{"formula": "W₂V₂SSe₇", "sg": "P3m1", "xc": "SOGGA", "net spin moment [μB/atom]": 0.13}